Simulation summary

## bilayer of WSSe (S-W-Se from the bottom) on MoSSe (S-Mo-Se from the bottom) with its upper layer shifted 5/12 of the cell's long diagonal from AbA AbA stacking, sites lettered from the bottom, anions in capitals, strained to a common lattice, AbA BcB is at 1/3
r²SCAN+rVV10 results
remark: not checked against measurements
total energy referenced to the AbA BcB-stacked structure: 8.97 meV per unit cell
vertical distance between the nearest atomic planes of adjacent layers: 3.247 angstrom
electrostatic potential step Δφ across the slab (vacuum above minus below): 1380.3 mV

## a bilayer of H-WSTe (Te-W-S from the bottom) on MoSe2 in AbA CaC stacking, sites lettered from the bottom, anions in capitals, strained to a common lattice
optB86b-vdW results
remark: not checked against measurements; sensitive to the choice of valence shells
total energy referenced to the AbA BcB-stacked structure: -9.38 meV per unit cell
vertical distance between the nearest atomic planes of adjacent layers: 3.336 angstrom

## AA-stacked bilayer MoS$_2$ (parallel, AbA AbA), +4% in-plane biaxial strain, sites labeled bottom to top, uppercase for anions and lowercase for cations
r²SCAN+rVV10 results
remark: not checked against measurements
total energy referenced to the AbA BcB-stacked structure: 78.35 meV per unit cell
vertical distance between the nearest atomic planes of adjacent layers: 3.713 angstrom

## a parallel bilayer of H-MoTe2 with its upper layer shifted 1/6 of the cell's long diagonal from AbA AbA stacking, at +4% biaxial strain, sites lettered from the bottom, anions in capitals, AbA BcB is at 1/3
r²SCAN+rVV10 results
remark: not checked against measurements
total energy referenced to the AbA BcB-stacked structure: 64.89 meV per unit cell
vertical distance between the nearest atomic planes of adjacent layers: 3.937 angstrom
electrostatic potential step Δφ across the slab (vacuum above minus below): -11.2 mV

## a bilayer of MoSSe (S-Mo-Se from the bottom) on MoSe2 midway between AbA BcB and AbA CaC stacking, sites lettered from the bottom, anions in capitals, strained to a common lattice
rev-vdW-DF2 in Quantum ESPRESSO on VASP's geometries results
remark: not checked against measurements; sensitive to the choice of valence shells
total energy referenced to the AbA BcB-stacked structure: 18.91 meV per unit cell

## a parallel bilayer of WSe2 in AbA AbA stacking, at +2% biaxial strain, sites lettered from the bottom, anions in capitals
r²SCAN+rVV10 results
remark: not checked against measurements
total energy referenced to the AbA BcB-stacked structure: 74.29 meV per unit cell
vertical distance between the nearest atomic planes of adjacent layers: 3.882 angstrom

## bilayer of H-WSTe (Te-W-S from the bottom) on WSe2 midway between AbA BcB and AbA CaC stacking, atomic planes listed from the bottom, A/B/C for anions, layers strained to share one in-plane unit cell
DFT-LDA results
remark: not checked against measurements
total energy referenced to the AbA BcB-stacked structure: 12.53 meV per unit cell
vertical distance between the nearest atomic planes of adjacent layers: 3.429 angstrom
electrostatic potential step Δφ across the slab (vacuum above minus below): -1263.6 mV

## a bilayer of WSSe (Se-W-S from the bottom) on WSe2 in AbA CaC stacking, sites lettered from the bottom, anions in capitals, strained to a common lattice
HSE06-D3(BJ) on r²SCAN+rVV10 geometries results
remark: not checked against measurements; sensitive to the layer spacing, which this method didn't relax
total energy referenced to the AbA BcB-stacked structure: -0.21 meV per unit cell

## R-stacked bilayer MoSe$_2$ halfway between the AbA BcB and AbA CaC stackings, +4% in-plane biaxial strain, sites labeled bottom to top, uppercase for anions and lowercase for cations
rev-vdW-DF2 results
remark: not checked against measurements; sensitive to the choice of valence shells
total energy referenced to the AbA BcB-stacked structure: 20.77 meV per unit cell
vertical distance between the nearest atomic planes of adjacent layers: 3.201 angstrom

## bilayer of MoSSe (S-Mo-Se from the bottom) on WSe2 midway between AbA BcB and AbA CaC stacking, atomic planes listed from the bottom, A/B/C for anions, layers strained to share one in-plane unit cell
RPA@PBEsol on r²SCAN+rVV10 geometries results
remark: not checked against measurements; sensitive to the layer spacing, which this method didn't relax
total energy referenced to the AbA BcB-stacked structure: 22.39 meV per unit cell

## bilayer of MoSSe (S-Mo-Se from the bottom) on MoSSe (Se-Mo-S from the bottom) in AbA AbA stacking, atomic planes listed from the bottom, A/B/C for anions and a/b/c for cations
optB86b-vdW results
remark: not checked against measurements; sensitive to the choice of valence shells
total energy referenced to the AbA BcB-stacked structure: 75.83 meV per unit cell
vertical distance between the nearest atomic planes of adjacent layers: 3.623 angstrom

## bilayer of WSSe (S-W-Se from the bottom) midway between AbA BcB and AbA CaC stacking, atomic planes listed from the bottom, A/B/C for anions and a/b/c for cations
HSE06-D3(BJ) on r²SCAN+rVV10 geometries results
remark: not checked against measurements; sensitive to the layer spacing, which this method didn't relax
total energy referenced to the AbA BcB-stacked structure: 32.07 meV per unit cell

## AA-stacked bilayer WS$_2$ (parallel, AbA AbA), +1% in-plane biaxial strain, sites labeled bottom to top, uppercase for anions and lowercase for cations
HSE06-D3(BJ) on r²SCAN+rVV10 geometries results
remark: not checked against measurements; sensitive to the layer spacing, which this method didn't relax
total energy referenced to the AbA BcB-stacked structure: 124.26 meV per unit cell